DFT results

1. Ba2Pt4GeSb3 (#115), +2.4% biaxial strain in the (110) plane: vdW-DF-cx calculated energy band gap 0.00 eV